Computed values

With PBE0-D3(BJ)//ωB97X-D3(BJ), we obtain for the Nb(CH₃)₃Cl₂···Cl pre-reaction complex for gas-phase abstraction leading to Nb(CH₂)(CH₃)₂Cl₂ + HCl (in the doublet electronic state) (remark: not checked against measurements) a H − H(separated reactants) at 298 K of -47.6 kJ/mol.
Calculations on an yttrium–tin defect pair (Y_Hf–Sn_Hf) in monoclinic HfO₂ (ground-state configuration in each charge state) with HSEsol (remark: not checked against measurements) yield a relaxation volume ΔV_rel of the +1 charge state, Fermi energy at the valence band edge of 9.1 Å³ and a relaxation volume at charge +1, Fermi level at the bottom of the conduction band of 10.9 Å³.
With DFT-r2SCAN, we obtain for Hf on Ga's site with added H near the interface of amorphous Al2O3 on β-Ga2O3(-201) (interface 1, 2.3 Å deep in β-Ga₂O₃) (remark: one site in one model; its depth differs with its charge; this method missed its lab check) an O–H interatomic distance, q = +2 of 0.976 Å, an ω_e of the O-H stretch, charge state +2 of 3565 cm⁻¹, an anharmonic O–H stretching frequency, charge state +2 of 3363 cm⁻¹, a harmonic ω(O-D) at charge state +2 of 2596 cm⁻¹ and an anharmonic O-D stretch wavenumber at charge state +2 of 2488 cm⁻¹.
Calculations on OOH adsorbed on Rh(111) precovered with 11.9 O per nm² (1.01 nm² cell) with optB88-vdW//rev-vdW-DF2 (remark: the same calculation in rev-vdW-DF2 missed its lab check on clean surfaces; the layer rearranges into a higher form than its reference, and a lower one may exist; an adsorbed state may be short-lived; a bond is so stretched that an adsorbate may be little more than its pieces; includes a transfer of charge that depends on the cell, and is probably overstated) yield a change in adsorbate binding energy from the clean surface (positive = weakened, negative = strengthened) of 0.84 eV.
With DD-PBE0 + transition-state theory with r²SCAN prefactors, we obtain for H interstitial in amorphous Ga-Zn-O (Ga:Zn = 1:1) (structure 5, 162 atoms per cell) (remark: a learned potential made the glass; the activation energy is too high, to judge by measurements) a log10 D (cm²/s) at 100 °C, q = +1 of -15.2, a log10 D (cm²/s) at 200 °C, q = +1 of -12.4 and a log10 D (cm²/s) at 300 °C, q = +1 of -10.6.
Calculations on an O atom (bonded to 3 Ga; 3.69 Å from the defect) at an O vacancy holding one H (charge -1; as H on metal; the missing O was bonded to 1 In and 2 Ga; nearest metals Ga at 1.7 Å, In at 1.9 Å, Ga at 2.1 Å, Ga at 3.1 Å and Ga at 3.6 Å) in non-crystalline In-Ga oxide of metal composition In:Ga = 1:5 with DFT-r2SCAN (remark: such values missed their lab check; a learned potential made the glass; metals trap two of the electrons, and in HSE06 such forms are almost never as stable as charge +1) yield a ¹⁷O quadrupolar coupling constant C_Q of 4.93 MHz and a quadrupolar asymmetry of 0.42.
With optB88-vdW//rev-vdW-DF2, we obtain for the reaction chd* → cyclo[CH2CHCHCHCHCH]* + H* on Ru(0001) precovered with 2.9 tmm per nm² (1.02 nm² cell, chd: 1,3-cyclohexadiene, tmm: trimethylenemethane) (remark: the same calculation in rev-vdW-DF2 missed its lab check on clean surfaces' barriers) a forward barrier E_a,fwd, referenced to the adsorbed reactant of 1.41 eV and an E_TS − E(gas-phase reactant) of 0.87 eV.
With r²SCAN-D4//ωB97X-D3(BJ), we obtain for the reactant complex of the gas-phase ligand exchange Co(tmeda)Cl2 + Al(CH3)3 → Co(tmeda)(CH3)Cl + Al(CH3)2Cl (quartet; tmeda: tetramethylethylenediamine) (remark: not checked against measurements) a H − H(separated reactants) at 298 K of -72.7 kJ/mol.